{"compound": "interface between amorphous Ga2O3 and 4H-SiC", "experiment": "the interface of SiC with Ga2O3 (amorphous): valence band offset = 2.8 eV (SiC's edge is the higher, amorphous Ga2O3 with 6H-SiC, by PVD, XPS Kraut method)", "method": "r²SCAN with hybrid band edges", "remark": "a learned potential made the glass", "hole barrier [eV]": 2.56}
{"compound": "Pd on amorphous Al2O3", "method": "r²SCAN with HSE06 band edges", "remark": "a learned potential made the glass; doubtful", "hole barrier [eV]": 3.34}